{"compound": "reaction Ir(EtCp)(cod)(g) + 15/2 N2H4(g) → Ir(s) + 15 HCN(g) + 18 H2(g)", "system": "cod: 1,5-cyclooctadiene", "method": "r2SCAN+rVV10//rev-vdW-DF2", "remark": "this method missed its lab check, putting depositions too far uphill", "electronic energy change of the reaction, ΔE [eV]": 21.14, "reaction free energy at 200 °C with each gas at 1 bar [eV]": -0.48, "reaction free energy at 300 °C with each gas at 1 bar [eV]": -3.96, "reaction free energy at 400 °C with each gas at 1 bar [eV]": -7.49}